{"compound": "ruthenium thermal ALD on Ru(0001), precursor RuF₅, second reactant NH₃, third reactant H₂", "system": "doses: 10 Pa for 2 s then 100 Pa for 10 s then 100 Pa for 10 s, with 5 s purges", "method": "a mean-field microkinetic model on optB88-vdW//rev-vdW-DF2 (worse than guessing on published processes)", "remark": "this model missed its lab check; no growth of Ru; that may be false, as this functional puts deposition too far uphill; a gap in growth may be false, as a full layer can jam in the model", "net Ru gain per ALD cycle at a substrate temperature of 300 °C [atoms/nm²]": 0.030}